{"compound": "Ge", "space_group": "Cmcm", "method": "HSE06 hybrid DFT", "calculated lowest direct bandgap [eV]": 0.803}
{"compound": "C3Cd2N6Zn", "space_group": "C2/m, No. 12", "system": "(010) plane strained biaxially by +1%", "method": "DFT (PBEsol)", "calculated energy band gap [eV]": 2.08}
{"compound": "CGeSi2", "space_group": "I-42d, No. 122", "system": "(001) plane strained biaxially by -1.5%", "method": "DFT-LDA", "energy relative to the unstrained structure [meV per atom]": 5.170, "average in-plane stress (tensile positive) [GPa]": -3.836}
{"compound": "CuNbPd2", "space_group": "P4/mmm, No. 123", "method": "PET-OMat-S (machine-learned potential)", "cell volume per atom [Å3/atom]": 15.3}
{"compound": "CoNbO3", "space_group": "R-3, No. 148", "method": "PET-OMat-S (machine-learned potential)", "remark": "not the ground state", "Voigt–Reuss–Hill shear modulus [GPa]": 43.66, "VRH-averaged elastic modulus E [GPa]": 118.3, "C11 [GPa]": 192.6, "C12 [GPa]": 107.1, "C13 [GPa]": 114.2, "C33 [GPa]": 165.8}
{"compound": "AsBe2PSr", "space_group": "I4mm, No. 107", "method": "DFT (PBEsol)", "remark": "doubtful", "relative permittivity ε_r (electronic contribution, averaged over directions)": 13.96, "lattice thermal conductivity (κ_xx + κ_yy + κ_zz)/3 at 300 K [W/mK]": 5.200, "κ_L (⊥ c, 300 K) [W/mK]": 6.206, "κ_L,c(300 K) [W/mK]": 3.188, "lattice thermal conductivity (κ_xx + κ_yy + κ_zz)/3 at 300 K with one isotope per element [W/mK]": 5.212, "polarization-averaged long-wavelength refractive index": 3.736}
{"compound": "Ca2ZnAsSb", "space_group": "Cmc21", "method": "HISS+SOC", "calculated energy band gap [eV]": 1.24}
{"compound": "W4CuGa", "space_group": "I422", "method": "DFT-LDA", "cell volume per atom [Å3/atom]": 14.4}
{"compound": "Ta2Nb2Au", "space_group": "C2/m", "method": "r2SCAN meta-GGA", "mean density of states in a window of roughly ±0.4 eV centred on E_F [states/eV per atom]": 0.866, "maximum zone-centre vibrational frequency of the computational cell [1/cm]": 222.1, "Ta4Au–Nb4Au mixing energy (I4/m endmembers as reference) [meV per atom]": -0.595}
{"compound": "D03 AlCu3", "method": "DFT-LDA", "formation energy [eV per atom]": -0.19, "measured": "AlCu3 (phase not stated): formation enthalpy = -16.8 kcal/mol, or -0.182 eV/atom (298 K)"}
{"compound": "LaAgMo2O8", "space_group": "I-4", "method": "DD-RSH-CAM", "calculated energy band gap [eV]": 5.47}
{"compound": "CdMgZr", "space_group": "P4/nmm, No. 129", "method": "PET-OMat-S (machine-learned potential)", "K_0 [GPa]": 58}
{"compound": "GeHgK2Se4", "space_group": "I-42m, No. 121", "method": "AM05", "cell volume per atom [Å3/atom]": 28.2}
{"compound": "ordered Mg0.2Hg0.8S0.2Te0.8", "space_group": "I-4m2, No. 119", "method": "N12", "C44 [GPa]": 17.78, "ν_VRH": 0.346, "longitudinal wave speed c_L in a polycrystal [km/s]": 2.877, "aggregate shear-wave velocity V_S [km/s]": 1.397, "θ_D from the mean sound velocity [K]": 145.9}
{"compound": "MnPd5", "space_group": "P-62m, No. 189", "method": "DFT (PBEsol)", "remark": "not the ground state", "lowest zone-center optical phonon frequency (negative if imaginary) [1/cm]": 102.5}
{"compound": "CdZn3SeTeS2", "space_group": "Pmm2", "method": "HLE16", "remark": "doubtful", "hole effective mass (harmonic mean over directions) [m_0]": 0.508}